When one Ar atom in Si₂N₂O in non-crystalline form (at one cell's lowest site, centred 3.21 Å from the nearest atom of the undisturbed glass, closest contact Ar to O 3.23 Å) is calculated with PBE0-D3(BJ) on r²SCAN+rVV10 geometries (remark: not checked against measurements; a learned potential made the glass), the E(host + dissolved gas) − E(host) − E(free gas) is -0.27 eV.

When C trapped at a vacancy of Ti in TiSi2 (Fddd) (C next to 4 Si, including the vacancy's formation, C taken from diamond, removed Ti referred to the pure element) is calculated with r²SCAN+rVV10 on rescaled r²SCAN geometries (remark: not checked against measurements), the heat of solution without zero-point correction is 5.63 eV.

When one H2 molecule in MgSiO₃ in non-crystalline form (at one cell's lowest site, centred 2.45 Å from the nearest atom of the undisturbed glass, closest contact H to Mg 2.43 Å) is calculated with r²SCAN on r²SCAN+rVV10 geometries (remark: not checked against measurements; a learned potential made the glass), the E(host + dissolved gas) − E(host) − E(free gas) is -0.02 eV.

When one NH3 molecule in densified form of amorphous SiO₂ (at one cell's lowest site, centred 2.37 Å from the nearest atom of the undisturbed glass, closest contact N to Si 2.05 Å) is calculated with rev-vdW-DF2 on r²SCAN+rVV10 geometries (remark: not checked against measurements; the glass is a bond-switching model), the E(host + dissolved gas) − E(host) − E(free gas) is -0.50 eV.

We ran HSE06 on r²SCAN geometries on an added Ga atom in a-SiCN:H (H content 39 at.%) (charge +2, Fermi level at mid-gap, mean over cells' lowest sites) (remark: not checked against measurements; the glass is a bond-switching model; charge or spin leaves the guest in some cells; an electronic state is unsure) and found that its incorporation energy relative to an isolated Ga atom is 1.13 eV.

When C bound to the Sc vacancy in cubic Al₃Sc (scandium trialuminide) (No. 221) (C next to 4 Al and 1 Sc, including the vacancy's formation, C taken from diamond, removed Sc referred to the pure element) is calculated with DFT (r2SCAN) (remark: not checked against measurements; a site further from the vacancy may bind it more), the heat of solution without zero-point correction is 3.57 eV.

When Zn interstitial in a-SiO₂ (charge +1, Fermi level at mid-gap, mean over cells' lowest sites) is calculated with DFT (r2SCAN) (remark: not checked against measurements; a learned potential made the glass), the E_sol vs. bulk Zn is 2.14 eV and the incorporation energy relative to an isolated Zn atom is 0.67 eV.

We ran DFT (r2SCAN) on Zn interstitial in a-MgAl₂O₄ (charge 0, mean over cells' lowest sites) (remark: not checked against measurements; a learned potential made the glass) and found that its E_sol vs. bulk Zn is 2.03 eV and its incorporation energy relative to an isolated Zn atom is 0.56 eV.

We ran RPBE on rescaled r²SCAN geometries on a F interstitial defect (Fᵢ) in cubic NiAl (nickel monoaluminide) (No. 221) (most stable site, F next to 2 Al and 2 Ni, F taken from F2 gas) (remark: not checked against measurements) and found that its heat of solution without zero-point correction is 0.40 eV and its solution energy with zero-point vibrational energy (ZPVE) evaluated at the r2SCAN level is 0.43 eV.

We ran PBEsol on r²SCAN geometries on W on Si's site in Ti5Si3 (P63/mcm) (rich limits set by the pure elements or spontaneous vacancies, ignoring other compounds) (remark: not checked against measurements) and found that its W impurity formation energy in the Ti-rich limit, referenced to bulk W is 1.25 eV and its W impurity formation energy in the Si-rich limit, referenced to bulk W is 3.49 eV.

When a Ru atom occupying a W lattice site (Ru_W) in trigonal W₂C (ditungsten carbide) (No. 162) is calculated with PBEsol on r²SCAN geometries (remark: not checked against measurements), the defect formation energy of dissolved Ru, chemical potentials fixed by bulk Ru and bulk W is 0.68 eV.

When He trapped at a vacancy of Al in RuAl (Pm-3m) (He next to 7 Al and 7 Ru, one Ru atom moved from its own site to a site of Al, including the vacancy's formation, He taken from He gas, removed Al referred to the pure element) is calculated with r²SCAN+rVV10 on rescaled r²SCAN geometries (remark: not checked against measurements), the heat of solution without zero-point correction is 5.60 eV and the solution energy with zero-point vibrational energy (ZPVE) evaluated at the r2SCAN level is 5.68 eV.

When an Li atom dissolved interstitially in amorphous SiOCN with 11% H content (charge 0, mean over cells' lowest sites) is calculated with PBEsol on r²SCAN geometries (remark: not checked against measurements; the glass is a bond-switching model; charge or spin leaves the guest in some cells), the E_sol vs. bulk Li is 0.05 eV and the incorporation energy relative to an isolated Li atom is -1.62 eV.

When a Mn interstitial defect (Mnᵢ) in tetragonal Ti₂N (dititanium nitride) (No. 136) is calculated with RPBE on r²SCAN geometries (remark: not checked against measurements), the impurity formation energy of Mn with μ_Mn = E_bulk(Mn) is 3.74 eV.

When Na interstitial in a-La₂O₃ (charge +1, Fermi level at mid-gap, mean over cells' lowest sites) is calculated with PBEsol on r²SCAN geometries (remark: not checked against measurements; a learned potential made the glass; the glass settled further in some cells), the E_sol vs. bulk Na is -1.34 eV and the incorporation energy relative to an isolated Na atom is -2.50 eV.

When a F interstitial defect (Fᵢ) in cubic W (tungsten) (No. 223) (most stable site, F next to 5 W, F taken from HF with release of H2) is calculated with r²SCAN+rVV10 on rescaled r²SCAN geometries (remark: not checked against measurements), the heat of solution without zero-point correction is 4.75 eV and the solution energy with zero-point vibrational energy (ZPVE) evaluated at the r2SCAN level is 4.71 eV.